{"formula": "tetragonal AuGa3Mg4", "sg": "P4/mmm, no. 123", "xc": "r2SCAN", "compression modulus [GPa]": 62}
{"formula": "tetragonal Au2Pd5V", "sg": "I4/mmm, no. 139", "xc": "r2SCAN", "compression modulus [GPa]": 176}
{"formula": "orthorhombic In2MgSr8", "sg": "Immm, no. 71", "xc": "r2SCAN", "compression modulus [GPa]": 18}
{"formula": "tetragonal Al2MoW5", "sg": "P-4m2, no. 115", "xc": "r2SCAN", "compression modulus [GPa]": 262}